First-principles data

crystal; space group; system; theory; remark; result
otherwise hydrogen-terminated Si(110) surface; -; band of the Si-H stretch of SiH bonded to three Si (2 modes per cell) at the reacting site after the step Br* + H* → HBr(g) (at two bonded surface atoms (Ge-Br and Ge-H)), simulation cell of 1.3 nm²; rev-vdW-DF2; the product may have lower forms; intensity-weighted mean harmonic frequency 2064 1/cm
α-cristobalite SiO2(101) with 4.9 single silanols per nm²; -; band of the Si-O stretch of OH bonded to Si (3 modes per cell) at the reacting site after the step O-HfCl3* + N2H4 → O-HfCl2(NHNH2)* + HCl (earlier: HfCl4 binds at O-H and loses Cl as HCl), 1.6 nm² cell; r2SCAN+rVV10; "such values missed their lab check in r2SCAN+rVV10; the product may have lower forms"; "lower end of the band's harmonic frequency range 940 1/cm; harmonic wave number of the uppermost mode in the band 980 1/cm"
cyclo[CH2CH2CH2CH2CH2CH2]* + * → cyclo[CH2CH2CH2CH2CH2CH]* + H* on Mo/Si-terminated MoSi2(110) of the tetragonal polymorph; -; -; harmonic transition-state theory on optB88-vdW//rev-vdW-DF2; the same calculation in rev-vdW-DF2 missed its lab check on barriers; "log10 k_f(200 °C) in s⁻¹ 1.9; log10 k_f(300 °C) in s⁻¹ 3.8; log10 k_f(400 °C) in s⁻¹ 5.1; log₁₀(k_−1/s⁻¹), reverse step, per site with θ = 1 for each reacting adsorbate, T = 300 °C 6.2; log10 of the reaction probability per gas-surface collision at 300 °C -5.6"
wurtzite AlN; P63mc; Li on Al's site next to a vacancy of N, charge +2, spin 1/2, about Cs symmetry, nucleus: N with 4 Al at 1.87 to 1.90 Å, 2.91 Å from the atom with the most spin; HSE; -; "smallest-magnitude principal value of the ¹⁴N hyperfine tensor 0.04 MHz; ¹⁴N A-tensor eigenvalue of intermediate magnitude 0.08 MHz; principal ¹⁴N hyperfine coupling constant of largest magnitude 7.58 MHz; core spin-polarisation contribution to the ¹⁴N Fermi contact term -2.35 MHz"
reaction Ti(CH3)2Cp2* → Ti(CH2)(CH3)Cp2* + H* on Si-terminated C54-TiSi2(111) precovered with 8.8 Si per nm²; -; A = 1.82 nm²; harmonic transition-state theory on RPBE//rev-vdW-DF2; "a pose with a barely broken bond is lower; an adsorbed state may be short-lived; the search may have missed a lower arrangement of the layer; only an estimate, as no saddle converged; may be too fast, as any rise to the separated fragments isn't counted; the reactant is unbound in this method, so this means little"; "log10 k_f(200 °C) in s⁻¹ 4.5; log10 k_f(300 °C) in s⁻¹ 5.7; log10 k_f(400 °C) in s⁻¹ 6.6"
the reaction SiBrCl3* → SiCl3* + Br* on Si-terminated HfSi(210) (axes b < c < a); -; -; r2SCAN+rVV10//rev-vdW-DF2; "the same calculation in rev-vdW-DF2 missed its lab check; the path may rise further; only an estimate, as no saddle converged"; "transition-state energy relative to the adsorbed reactant 0.25 eV; TS energy vs. gas-phase reactant -0.53 eV"
4H-SiC; -; substitutional O on the C site paired with a C-on-Si antisite, 4H crystal, complex on hexagonal (h) carbon and cubic (k) silicon sites, Q = +1, electron spin 1/2, roughly Cs geometry; HSE; -; "net spin magnetization summed over all C sites 0.73 electrons; net spin magnetization summed over all O sites 0.02 electrons; net spin magnetization summed over all Si sites 0.25 electrons"
initially bare rutile SnO2(110), after replacing 3.1 O per nm² by 2 Br each; -; 1.29 nm² cell; r2SCAN+rVV10; "from a provisional projection; sensitive to the slab's thickness"; "⟨ICOHP⟩ of intact Sn–O back bonds, before modification, surface Sn sites taking up 1 added Br -4.66 eV; bond-averaged ICOHP for intact back bonds from surface Sn with 1 added Br to neighboring O, after modification -4.52 eV"